PET-OMAD-S+D3(BJ) (machine-learned potential) predicts that Bi4Cl4S2SeTe in Cm, no. 8 has a V/N of 27.4 Å^3/atom.
r2SCAN predicts that a Sn-for-Zn substitution (Sn_{Zn}) in CdMgO4Zn2 in Amm2, no. 38 (1/8 substitution) has a calculated width of the largest electronic gap close to EF of 1.406 eV and a calculated energy gap between occupied and unoccupied states of 1.406 eV.
r2SCAN gives RuSn8 in P-62m, no. 189 a N(E) within ~0.4 eV of EF of 0.532 states/eV per atom, an elastic stiffness coefficient c11 of 53.01 GPa, an elastic stiffness coefficient c12 of 60.33 GPa, an elastic stiffness coefficient c13 of 46.34 GPa, an elastic stiffness coefficient c33 of 78.42 GPa and an elastic stiffness coefficient c44 of 12.02 GPa.
SevenNet-l3i5 (machine-learned potential) predicts that GeS4Se4SiSn2 in P-1, no. 2 (remark: doubtful: it includes the strain energy of another functional's geometry) has a formation energy per atom of -0.26 eV atom⁻¹.
r2SCAN+SOC gives the (101) surface of La4Sc in I4/mmm (3.6 Å film) a N(E) within ~0.2 eV of EF of 3.012 states/eV per atom.
r2SCAN predicts that Bi3SbSc4 in P2/c, no. 13 has a V/N of 26.7 Å^3/atom.
r2SCAN predicts that the (010) surface of Ag2CdS3SiTe in Cm, no. 8 (film thickness 3.9 Å) has an ionization potential (IP) of 5.66 eV.
PBEsol gives MgIn4Ga4 in I4/mmm a lowest zone-centre optic mode frequency (negative when imaginary) of 16.88 cm-1.